| Formula | Case | Functional | Remark | Result |
|---|---|---|---|---|
| InGaZnO₄ in the amorphous phase | O atom (of those within 4 Å) whose 1s level changes most at an O vacancy (charge +2) | LAK ΔSCF on r²SCAN geometries | not checked against measurements; a learned potential made the glass; some sites include a lasting rearrangement of the glass | O 1s XPS BE shift variability between sites (1 SD, n = 64) 0.39 eV |
| amorphous Ga-Zn oxide (Ga:Zn = 1:2) | O atom (of those within 4 Å) whose 1s level changes most at an O vacancy holding one H (charge +1) | HSE06 ΔSCF on r²SCAN geometries | not checked against measurements; a learned potential made the glass; some sites include a lasting rearrangement of the glass | O 1s XPS BE shift variability between sites (1 SD, n = 5) 0.31 eV |
| a-InGaZnO (In:Ga:Zn = 4:2:3) | hydroxyl's O at interstitial H (charge -1; with two electrons trapped on metals) | HSE06 ΔSCF on r²SCAN geometries | a learned potential made the glass; most sites may ionize in a larger cell; some sites include a lasting rearrangement of the glass; most sites are probably less stable than at charge +1 | O 1s XPS BE shift variability between sites (1 SD, n = 23) 0.40 eV |
| Ga₂O₃ in the amorphous phase | O atom (of those within 4 Å) whose 1s level changes most at an O vacancy holding one H (charge -1; with two electrons trapped on metals) | HSE06 ΔSCF on r²SCAN geometries | not checked against measurements; a learned potential made the glass; some sites include a lasting rearrangement of the glass; most sites are probably less stable than at charge +1 | O 1s XPS BE shift variability between sites (1 SD, n = 12) 0.59 eV |